{"formula": "self-trapped-hole peroxide state (q = +2) in amorphous InGaZnO₄ quenched at 3 K/ps", "case": "Fermi level at the conduction band minimum, against the perfect film", "xc": "r²SCAN", "remark": "a learned potential made the glass; not checked against measurements, and a related check on crystals missed", "standard deviation over sites at the top of the valence band of the formation energy (charge +2) [eV]": 0.32}
{"formula": "gaseous Fe(CO)3(N2)", "case": "name: tricarbonyl(dinitrogen)iron", "xc": "ωB97M-V//ωB97X-D3(BJ)", "remark": "spin-contaminated", "ΔE_relax (anion, neutral geometry → anion geometry) [eV]": -0.44}